Computed values

Task: estimate the r2SCAN result for La16Cu15ZnSb32 (I-42m).
Answer: B0 70 GPa

Task: estimate the B3LYP result for Cd11In(CN2)12 (C2/m) (remark: the magnetic order is undecided).
Answer: magnetic moment per atom 0.0 μ_B/atom